Calculations on a regular Si atom (as a self-trapping site) near the interface of SiO2 on Si(001) (model 2) (4.9 Å deep in the a-SiO2 layer measured from interface 2, bonded to 4 O) with hybrid DFT (HSE06) (remark: one site in one model) yield a total spin magnetic moment (q = 0) of 0.00 Bohr magnetons.